Computed values

According to rSCAN, 1T-zirconium ditelluride in P-3m1, no. 164 (uniaxial strain ε = +0.8% along [1-100]) has a computed bandgap of 0.00 eV.